* alpha-Al2O3, O vacancy, charge +1, spin 1/2, about C2 symmetry, nucleus: Al with 5 O at 1.79 to 1.96 Å, 2.94 Å from the atom with the most spin, mean of 2 alike: HSE quadrupole coupling constant CQ(²⁷Al) 5.18 MHz, quadrupolar asymmetry parameter ηQ 0.29, spin-up minus spin-down electron count in the atom's Voronoi cell 0.110 electrons, l = 0 projected spin population in the atom's PAW sphere 0.003 electrons, atomic p spin population ρp (PAW sphere) 0.010 electrons, atomic d spin population ρd (PAW sphere) 0.007 electrons
* w-AlN, Al vacancy, charge 0, spin 3/2, about C3v symmetry, nucleus: Al with 4 N at 1.87 to 1.89 Å, 1.88 Å from the atom with the most spin, mean of 3 alike: PBEsol on HSE06 geometries quadrupole coupling constant CQ(²⁷Al) 2.57 MHz, spin-up minus spin-down electron count in the atom's Voronoi cell 0.005 electrons